Calculated properties

thermal atomic layer deposition of CoSi₂ from CoCl₂ followed by SiH₄ on the mixed Co/Si-terminated CoSi₂(110) surface, doses: 10 Pa for 2 s then 100 Pa for 10 s, with 5 s purges
functional: a mean-field microkinetic model on rev-vdW-DF2 (worse than guessing on published processes)
remark: this model missed its lab check; growth may be false or begin too cold, as the functionals may put it too far downhill; growth from the precursor alone may be false; self-limited growth; the amount may depend on the film's assumed reach; growth may be false, as a reactant would probably just condense
net Co GPC at 100 °C: 22 atoms/nm²
net Si GPC at 100 °C: 44 atoms/nm²